Computed values

Bi₄SnCr₂ (P3m1) | r2SCAN+rVV10 | magnetization M 0.01 μB/atom
Sr₃As₄O₁₂Br₂ (R3̄) | r2SCAN+rVV10 | ρ 4.70 g/cm3 | cohesive energy E_c 4.67 eV/atom
Ag2BiIO6 (R-3), (2-1-13) surface | r2SCAN+rVV10 | specific surface energy 0.97 J/m^2
In₂MgSiN₄ (I4̄) | DFT (r2SCAN) | ρ 5.46 g/cm3 | ΔE vs. competing phases 58 meV atom⁻¹ | cohesive energy E_c 4.47 eV/atom
CoLaSi₂(110) surface (Cmcm) | DFT (r2SCAN) | WF 2.72 eV
AuMg(116) surface (I4₁/amd) | DFT (r2SCAN) | specific surface energy 0.75 J/m^2
Y₄B₃ (C2/m) | DFT (r2SCAN) | max. atomic moment 0.35 Bohr magnetons | saturation magnetic polarisation J_s 0.00 T | absolute spin polarisation at the Fermi level 0.00 % | energetic preference for ferromagnetism over the lowest-lying alternative ordering -12 meV per magnetic atom
NbZrO₄ (C2/m) | hybrid DFT (HSE06) | enthalpy of formation -3.06 eV/atom
VHoO₄ (I4₁/amd) | the RPA on two polymorphs | change in the energy above the starting phase on going from DFT to RPA 0.0 meV atom⁻¹ | E_RPA − E_RPA(start) 0.0 meV atom⁻¹
Cd4AlPTe4 (Cm) | r2SCAN+rVV10 | magnetization M 0.00 μB/atom
IrZrYO₆ (I4mm) | DFT (r2SCAN) | enthalpy of formation -2.49 eV/atom
MnCo₃Se₄ (Cm) | r2SCAN+rVV10 | max. atomic moment 4.13 Bohr magnetons | saturation magnetic polarisation J_s 0.00 T